| Crystal | System | Theory | Ru-H distance (breaking bond) [Å] | Ru-H Mayer bond order (breaking bond) | C-H distance (forming bond) [Å] | C-H Mayer bond order (forming bond) |
|---|---|---|---|---|---|---|
| the transition state of the gas-phase abstraction RuH2(PF3)4 + CH3 → RuH(PF3)4 + CH4 | doublet path | ωB97X-D3(BJ) | 1.67 | 0.68 | 1.92 | 0.18 |